Calculated properties

We ran HSE on the calcium-hydrogen pair (Ca<sub>Hf</sub>–H<sub>i</sub>) in monoclinic HfO<sub>2</sub> (spin magnetic moments of 1 and 0 μB in charge states 0 and -1, respectively) (remark: one charge is never the lowest (negative U); such barriers missed their lab check, and real ones can be far lower) and found that its E<sub>b</sub>,n (classical, CC diagram, q = 0 before capture) is 1.47 eV. When a technetium atom occupying an indium lattice site (TcIn) in bixbyite In<sub>2</sub>O<sub>3</sub> (In site surrounded by 6 O atoms averaging 2.18 Å away, m<sub>tot</sub>(q = +2) = 2 μB, m<sub>tot</sub>(q = +1) = 3 μB, q = +2 not in its ground-state configuration) is calculated with HSE (remark: the host also self-traps holes; from an extrapolated curve; such barriers missed their lab check, and real ones can be far lower), the classical activation energy for hole capture at charge +1, from the CC diagram is 0.00 eV. We ran r²SCAN on Li on Ga's site next to Mg on Ga's site in wurtzite GaN in P63mc (net spin 1 μB at charge -2 and 0 μB at charge -3) (remark: the pair isn't bound at some charges; such barriers missed their lab check, and real ones can be far lower) and found that its E<sub>b</sub>,n (classical, CC diagram, q = -2 before capture) is 0.02 eV, its Marcus electron-capture barrier, q = -2 is 0.06 eV and its Marcus barrier for hole capture in charge state -3 is 0.36 eV. We ran DD-r2SCAN on the aluminum-hydrogen pair (Al<sub>Si</sub>–H<sub>i</sub>) in β-Si<sub>3</sub>N<sub>4</sub> (spin magnetic moments of 1 and 0 μB in charge states -1 and -2, respectively) (remark: one charge is never the lowest (negative U); it has rearranged away from the named sites; the pair isn't bound at some charges; one vibration describes it poorly; such barriers missed their lab check, and real ones can be far lower) and found that its E<sub>b</sub>,n (classical, CC diagram, q = -1 before capture) is 1.27 eV, its Marcus electron-capture barrier, q = -1 is 0.15 eV and its Marcus barrier for hole capture in charge state -2 is 0.43 eV. We ran r²SCAN on the magnesium-silicon pair (MgSi–SiC) in 4H-SiC (on the hexagonal site of Si and the quasi-cubic site of C, magnetic moment 2 μB at charge +2 and 1 μB at charge +1, metastable configuration at charge +2) (remark: it has rearranged away from the named sites; one charge is never the lowest (negative U); from an extrapolated curve; such barriers missed their lab check, and real ones can be far lower) and found that its E<sub>b</sub>,n (classical, CC diagram, q = +2 before capture) is 1.22 eV. When the copper-vacancy pair (CuZn–VO) in ZnO (spin magnetic moments of 1 and 0 μB in charge states 0 and -1, respectively) is calculated with HSE (remark: one charge is never the lowest (negative U); the carrier changes its orbital on the way; such barriers missed their lab check, and real ones can be far lower), the E<sub>b</sub>,n (classical, CC diagram, q = 0 before capture) is 0.03 eV, the Marcus electron-capture barrier, q = 0 is 0.02 eV and the Marcus barrier for hole capture in charge state -1 is 0.17 eV. When an indium atom occupying an aluminum lattice site (InAl) in corundum (Al<sub>2</sub>O<sub>3</sub>) (spin magnetic moments of 0 and 1 μB in charge states 0 and -1, respectively) is calculated with HSE (remark: one charge is never the lowest (negative U); from an extrapolated curve; such barriers missed their lab check, and real ones can be far lower), the E<sub>b</sub>,n (classical, CC diagram, q = 0 before capture) is 0.12 eV and the Marcus electron-capture barrier, q = 0 is 0.13 eV. We ran HSE on a carbon atom occupying an aluminum lattice site (CAl) in AlN (spin magnetic moments of 1 and 0 μB in charge states 0 and -1, respectively) (remark: such barriers missed their lab check, and real ones can be far lower) and found that its E<sub>b</sub>,n (classical, CC diagram, q = 0 before capture) is 0.00 eV, its Marcus electron-capture barrier, q = 0 is 0.00 eV and its Marcus barrier for hole capture in charge state -1 is 0.91 eV. When the zinc-vacancy pair (ZnGa–VGa) in InGaZnO<sub>4</sub> in P2/m (cation-ordered structure, total magnetic moment 1 μB for q = -1 and 0 μB for q = -2) is calculated with HSE (remark: one charge is never the lowest (negative U); the spin is unsure; the pair isn't bound at some charges; one vibration describes it poorly; such barriers missed their lab check, and real ones can be far lower), the E<sub>b</sub>,n (classical, CC diagram, q = -1 before capture) is 0.13 eV, the Marcus electron-capture barrier, q = -1 is 0.10 eV and the Marcus barrier for hole capture in charge state -2 is 0.08 eV. When a bismuth atom occupying a tin lattice site (BiSn) in rutile SnO<sub>2</sub> (spin magnetic moments of 0 and 1 μB in charge states +1 and 0, respectively) is calculated with HISS (remark: such barriers missed their lab check, and real ones can be far lower), the classical activation energy for hole capture at charge 0, from the CC diagram is 0.94 eV. When As on Si's site next to C on O's site in alpha-quartz SiO2 in P3221 (net spin 1 μB at charge +2 and 0 μB at charge +1) is calculated with HSE (remark: it has rearranged away from the named sites; the same atoms are lower as another defect; such barriers missed their lab check, and real ones can be far lower), the classical activation energy for hole capture at charge +1, from the CC diagram is 0.01 eV and the Marcus barrier for hole capture in charge state +1 is 0.02 eV. We ran HSE on the nitrogen-hydrogen pair (N<sub>C</sub>–H<sub>i</sub>) in cubic diamond (C) (spin magnetic moments of 1 and 0 μB in charge states +1 and 0, respectively) (remark: such barriers missed their lab check, and real ones can be far lower) and found that its classical activation energy for hole capture at charge 0, from the CC diagram is 0.21 eV and its Marcus barrier for hole capture in charge state 0 is 0.02 eV. We ran DD-r2SCAN on a phosphorus atom occupying a sulfur lattice site (PS) in zinc blende ZnS (spin magnetic moments of 0 and 1 μB in charge states +3 and +2, respectively) (remark: it has rearranged away from the named sites; one charge is never the lowest (negative U); one vibration describes it poorly; from an extrapolated curve; such barriers missed their lab check, and real ones can be far lower) and found that its E<sub>b</sub>,n (classical, CC diagram, q = +3 before capture) is 0.95 eV. We ran HSE on a copper atom occupying a germanium lattice site (CuGe) in rutile GeO<sub>2</sub> (spin magnetic moments of 2 and 1 μB in charge states -1 and -2, respectively) (remark: such barriers missed their lab check, and real ones can be far lower) and found that its E<sub>b</sub>,n (classical, CC diagram, q = -1 before capture) is 0.05 eV, its Marcus electron-capture barrier, q = -1 is 0.06 eV, its classical activation energy for hole capture at charge -2, from the CC diagram is 0.86 eV and its Marcus barrier for hole capture in charge state -2 is 0.75 eV. When Cd on Si's site in diamond cubic Si in Fd-3m (net spin 3 μB at charge +1 and 2 μB at charge 0) is calculated with r²SCAN (remark: the spin is unsure; one charge would lose its carrier to a band; such barriers missed their lab check, and real ones can be far lower), the classical activation energy for hole capture at charge 0, from the CC diagram is 0.01 eV and the Marcus barrier for hole capture in charge state 0 is 0.01 eV. When a tin atom occupying a lanthanum lattice site (SnLa) in hexagonal La<sub>2</sub>O<sub>3</sub> in P-3m1 (N↑ − N↓ equivalent to 0 μB at q = +1 and 1 μB at q = 0, higher-lying local minimum at q = 0) is calculated with DD-r2SCAN (remark: one charge is never the lowest (negative U); the carrier changes its orbital on the way; one vibration describes it poorly; from an extrapolated curve; such barriers missed their lab check, and real ones can be far lower), the E<sub>b</sub>,n (classical, CC diagram, q = +1 before capture) is 0.01 eV and the Marcus electron-capture barrier, q = +1 is 0.01 eV. We ran HSE on Mg on Cu's site in Cu2O in Pn-3m (net spin 1 μB at charge 0 and 0 μB at charge -1, in a metastable form at charge 0) (remark: such barriers missed their lab check, and real ones can be far lower) and found that its E<sub>b</sub>,n (classical, CC diagram, q = 0 before capture) is 0.04 eV and its Marcus electron-capture barrier, q = 0 is 0.03 eV. We ran r²SCAN on antisite oxygen on the nitrogen sublattice (ON) in Si<sub>2</sub>N<sub>2</sub>O in Cmc2<sub>1</sub> (N↑ − N↓ equivalent to 0 μB at q = -1 and 1 μB at q = -2, higher-lying local minimum at q = -2) (remark: one charge is never the lowest (negative U); one charge would lose its carrier to a band; such barriers missed their lab check, and real ones can be far lower) and found that its E<sub>b</sub>,n (classical, CC diagram, q = -1 before capture) is 0.59 eV. When a vacancy of Ga in zinc-blende GaP in F-43m (net spin 3 μB at charge 0 and 2 μB at charge -1) is calculated with HISS (remark: the spin is unsure; the carrier changes its orbital on the way; from an extrapolated curve; such barriers missed their lab check, and real ones can be far lower), the classical activation energy for hole capture at charge -1, from the CC diagram is 0.37 eV. When Mo on Ga's site in beta-Ga2O3 in C2/m (on the Ga site with 6 O neighbours at a mean 2.00 Å, net spin 1 μB at charge +2 and 2 μB at charge +1) is calculated with HISS (remark: the carrier changes its orbital on the way; from an extrapolated curve; such barriers missed their lab check, and real ones can be far lower), the E<sub>b</sub>,n (classical, CC diagram, q = +2 before capture) is 0.80 eV. When an oxygen–zirconium divacancy (VO–VZr) in ordered Hf<sub>0.5</sub>Zr<sub>0.5</sub>O<sub>2</sub> in Pc (at an O site coordinated by 1 Hf and 2 Zr (mean distance 2.11 Å), magnetic moment 1 μB in charge state -1 and 0 μB in charge state -2) is calculated with r²SCAN (remark: one charge is never the lowest (negative U); the carrier changes its orbital on the way; from an extrapolated curve; such barriers missed their lab check, and real ones can be far lower), the E<sub>b</sub>,n (classical, CC diagram, q = -1 before capture) is 0.98 eV. We ran HISS on a copper atom occupying a titanium lattice site (CuTi) in anatase TiO<sub>2</sub> (spin magnetic moments of 5 and 4 μB in charge states +2 and +1, respectively) (remark: the same atoms are lower as another defect; a lower electronic state was found; a real capture probably passes through an excited state; the host also self-traps holes; such barriers missed their lab check, and real ones can be far lower) and found that its classical activation energy for hole capture at charge +1, from the CC diagram is 0.00 eV and its Marcus barrier for hole capture in charge state +1 is 0.00 eV. We ran DD-r2SCAN on a tantalum atom occupying an indium lattice site (TaIn) in InP (spin magnetic moments of 0 and 1 μB in charge states +2 and +1, respectively) (remark: the carrier changes its orbital on the way; from an extrapolated curve; such barriers missed their lab check, and real ones can be far lower) and found that its E<sub>b</sub>,n (classical, CC diagram, q = +2 before capture) is 0.93 eV. When a palladium atom occupying a zirconium lattice site (PdZr) in baddeleyite (ZrO<sub>2</sub>) (N↑ − N↓ equivalent to 1 μB at q = -1 and 0 μB at q = -2, higher-lying local minimum at q = -1) is calculated with r²SCAN (remark: the carrier changes its orbital on the way; from an extrapolated curve; such barriers missed their lab check, and real ones can be far lower), the E<sub>b</sub>,n (classical, CC diagram, q = -1 before capture) is 0.28 eV.